Calculated properties

Compound  Space group  Method  Hole Fröhlich coupling constant  Fröhlich coupling constant αe
3R-MoTe₂  -  r²SCAN  0.10  0.065
Ga3AlN4  Pm  r²SCAN  1.4  0.51
SrTiO₃  P2₁/m  r²SCAN  4.9  7.0
AuP  Imma  r²SCAN  0.037  0.032